Calculated properties

indium(III) phosphide, I_P, in the q = +2 charge state; r2SCAN + T-matrix (remark: not checked against measurements; the defect's scattering is probably a little low; a charged defect's resonance can depend on the cell's size); lowest resonance frequency of phonon scattering from scattering phase shifts, sharp and broad resonances alike 3.1 THz
bond scission step NiCl2* → NiCl* + Cl* on the Ni/Si-terminated (111) facet of NiSi at an initial coverage of 5.2 I* per nm², slab cell with a surface area of 1.16 nm²; rev-vdW-DF2 (remark: this method missed its lab check on clean surfaces' barriers; the layer rearranges into a higher form than its reference, and a lower one may exist; the barrier may be too high, as the path starts above the reactants' lowest state; the saddle has no imaginary mode on a rigid slab; the saddle is mainly another motion than the bond's breaking); reverse activation barrier from the separately adsorbed products 1.08 eV
(La, W) co-doped rutile TiO2 with 2 La and 1 W on Ti sites in 16 formula units, most stable of the configurations tested, unstressed, P1 space group; r2SCAN+rVV10 (remark: not checked against measurements; the rutile cell is partly reconstructed; the rutile cell can't hold a distortion that may lower it); effective number of nearest neighbors around W 5.2; max. W displacement from ideal site 0.22 angstrom; average La bond length 2.381 angstrom; min. La bond length 2.316 angstrom; effective number of nearest neighbors around La 6.2; max. La displacement from ideal site 0.23 angstrom
an N vacancy near the interface of SiO2 on the polar faces of GaN, 5.9 Å into the GaN from interface 2, the N face, (000-1), of GaN against SiO2; HSE06 (remark: one site in one model; shallow levels aren't counted); q(EF = E_VBM), GaN 3 e; charge state with the lowest formation energy for EF at the CBM of GaN -1 e
calcium monosilicide (Cmcm), V_Ca–O_i complex, in a hole beside the vacant site; LAK + defect scattering theory (remark: not checked against measurements); average residual resistivity per at.% over crystal directions, dilute limit 78.2 μΩ cm per at.%
O-vacancy defect near the interface of an amorphous HfO2 film on amorphous In2O3, interface 1, depth 1.0 Å into a-HfO2, CN(Hf) = 3, CN(In) = 1; HSE06 (remark: one site in one model; this method missed its lab check); one third of the trace of the 115In hyperfine tensor A, atom with the most spin, charge state +1 3897.3 MHz
near-interfacial V_O defect with one F atom added, a-ZrO2 on a-Al2O3, 0.6 angstroms inside the ZrO2 (amorphous) from interface 1; HISS (remark: one site in one model; shallow levels aren't counted); stable defect charge from VBM to CBM of amorphous ZrO2 1 e
amorphous Ga-Zn oxide (Ga:Zn = 1:2), O atom (bonded to 1 Ga and 2 Zn; 3.15 Å from the defect) at an O vacancy holding one H (charge +1; as H on metal; the missing O was bonded to 1 Ga and 2 Zn; nearest metals Ga at 1.8 Å, Zn at 1.9 Å, Zn at 2.4 Å, Zn at 3.3 Å and Zn at 3.4 Å); r2SCAN (remark: such values missed their lab check; a learned potential made the glass); C_Q(¹⁷O) 5.20 MHz; electric field gradient asymmetry parameter 0.58
molybdenum (Im-3m), bromine atoms randomly occupying molybdenum lattice sites, concentration of 6.0 per 100 host sites; r2SCAN on PBEsol geometries; approximate relative contribution of molybdenum to the PDOS at EF 98 %; approximate relative contribution of bromine to the PDOS at EF 2 %
a-MgSiO3, one H2O molecule; r2SCAN+rVV10 (remark: not checked against measurements; a learned potential made the glass; for the intact gas, which may also react with the glass; in some cells a lower path may be missing, or one of the path's saddles is unconfirmed, so the barrier may be too low, or the gas reacts beyond the saddle, or the top is approximate, as no saddle converged); gas permeation barrier, taken as the maximum insertion energy along the easiest path through the glass with respect to the free gas (median of 5 supercells) 1.20 eV; median ZPE-corrected permeation barrier over 5 cells, from the free gas to the highest point of the easiest path through the amorphous network 1.33 eV; median percolation barrier for diffusion through 5 glass cells, each measured from its deepest site 2.52 eV; E_top − E_site for diffusion, ZPE included (highest point of the easiest path through the glass above the lowest-energy site, 5-cell median) 2.56 eV
vacant O site near the amorphous Al2O3/monolayer MoS2 interface, site in the amorphous Al2O3 film, 6.3 Å off interface 2, CN = 3 (Al); HISS (remark: one site in one model; one charge is only metastable; includes a wider rearrangement of the stack; not converged with the cell's size; an unsure charge correction; the same calculation in HSE06 missed its lab check); CTL (+1/0) referenced to the VBM of single-layer MoS2 2.22 eV
a-SrTiO3, reaction Sr-O + H2 → Sr-H + H-O of one molecule with one Sr-O bond, at the bond with the most stable TS found; PBE0-D3(BJ) on r2SCAN+rVV10 geometries (remark: barely checked against measurements; a learned potential made the glass; probably about 0.2 eV too low, to judge by coupled cluster on molecules; the search is unsure in glasses with a metal; reducing the cations instead may be far more favourable; the attacked bond doesn't fully break; includes the molecule's move from another atom, where it may react more easily); ΔE‡ relative to the molecule's lowest minimum beside the bond 0.22 eV
amorphous gallium zinc oxide with an atomic Ga:Zn ratio of 2:1, O atom (bonded to 3 Ga; 3.14 Å from the defect) at interstitial H (charge +1; as a hydroxyl; nearest metals Ga at 2.3 Å, Zn at 2.4 Å, Ga at 2.5 Å, Ga at 2.5 Å and Zn at 2.6 Å); LAK on r2SCAN geometries (remark: such values missed their lab check; a learned potential made the glass); C_Q(¹⁷O) 5.14 MHz
hydroxylated (101) face of α-cristobalite SiO2 with 4.9 OH nm⁻² present as single silanols, band of the O-H stretch of OH bonded to Si and Zr (one mode per cell) at the reacting site before the step Zr-O-H* + Hf(NMe2)4 → Zr-O-Hf(NMe2)3* + HNMe2 (earlier: ZrCl4 binds at O-H and loses Cl as HCl, then H2O replaces the grafted group's Cl with OH, releasing HCl (three times)), 1.6 nm² per periodic cell; r2SCAN+rVV10 (remark: such values missed their lab check in r2SCAN+rVV10); ω_harm 3702 cm-1; Morse estimate of the anharmonic vibrational wave number 3511 cm-1; harmonic freq. (deuterated, H → D) 2694 cm-1
HZO (Pc), Au_Hf, total magnetization (μB): 1 for q = -4, 0 for q = -5, metastable minimum for q = -4; r2SCAN (remark: one charge is never the lowest (negative U); it has rearranged away from the named sites; an unsure charge correction; such values missed their lab check); emission linewidth at 0 K for electron capture by the -4 charge state 0.47 eV
non-crystalline In–Ga–Zn oxide with [In]:[Ga]:[Zn] = 3:2:1, O atom (bonded to 1 In and 2 Ga at 1.91 to 2.26 Å), defect-free quenched configuration #8; r2SCAN with semicore states (remark: such values missed their lab check; a learned potential made the glass); C_Q(¹⁷O) 5.63 MHz
CH2CNCH on Co/Si-terminated CoSi2(110); rev-vdW-DF2; shortest C–Si bond length between adsorbate and surface 1.90 angstrom; shortest C–Co bond length between adsorbate and surface 2.02 angstrom; shortest N–Si bond length between adsorbate and surface 1.82 angstrom; length of the longest C-H bond within the adsorbed species 1.10 angstrom; length of the longest C-N bond within the adsorbed species 1.45 angstrom; C–C bond length in the adsorbate 1.41 angstrom
wurtzite GaN co-doped with Sr (8.33% of cation sites) and Zr (8.33% of cation sites), stress-free, Ga40Sr4Zr4N48 SQS supercell, one configuration, monodomain; r2SCAN (remark: not checked against measurements); C11 282 GPa; C12 126 GPa; C13 101 GPa; C33 291 GPa; C44 76 GPa
reaction Rh(CO)* → Rh* + CO* on Si-terminated MnP-type RhSi(011) (axes b < a < c) precovered with 15.2 Si per nm², slab cell with a surface area of 1.58 nm²; optB88-vdW//rev-vdW-DF2 (remark: the same calculation in rev-vdW-DF2 missed its lab check on clean surfaces' barriers; the surface itself rearranges; the clean surface was searched harder than the layer); TS energy shift, covered minus clean surface, gas-referenced -1.12 eV
zircon-type hafnium orthosilicate, Si_Hf–P_Si complex, charge -1, atom: Si with 3 O at 1.85 to 2.03 Å, part of the defect; PBEsol ΔSCF on r2SCAN geometries (remark: such values missed their lab check; the frozen core may make Si's shifts 10 to 20% too large); ΔEB(Si 2p) relative to the perfect crystal -1.25 eV
surface reaction H2O(ads) → OH(ads) + H(ads) on Cp-covered Ru(10-15) (1.8 Cp nm⁻²), slab cell with a surface area of 1.69 nm²; rev-vdW-DF2 (remark: not checked against measurements); energy of reaction with all species adsorbed separately -1.07 eV
protolytic cleavage of a ligand from Ta(CH3)3Cl2 by CH3C(O)OH yielding Ta(CH3C(O)O)(CH3)2Cl2 and CH4 in the gas phase; ωB97X-D3(BJ); entropy of the singlet transition state relative to the separated reactants at 298 K and 1 bar -200.9 J/(mol K); zero-point energy of the singlet transition state relative to the separated reactants 0.5 kJ/mol
the reaction SiH(CH3)3* → Si(CH3)3* + H* on Ir(111) precovered with 7.8 CH3 per nm², 1.03 nm² cell; rev-vdW-DF2 (remark: this method missed its lab check on clean surfaces' barriers; the barrier may be too high, as the path starts above the reactants' lowest state; the layer rearranges into a higher form than its reference, and a lower one may exist); energy barrier for the surface reaction from the adsorbed initial state 1.48 eV; apparent activation energy relative to the gas-phase reactant 1.18 eV
gallium(III) phosphide, V_P–Cd_Ga complex, charge +1, spin 1/2, about Cs symmetry, nucleus: Ga with 4 P at 2.36 to 2.39 Å, 3.7 Å from the atom with the most spin, mean of 2 alike; PBEsol on HSE06 geometries (remark: this charge is never the stable one); site spin magnetisation (Voronoi-cell integration) 0.007 electrons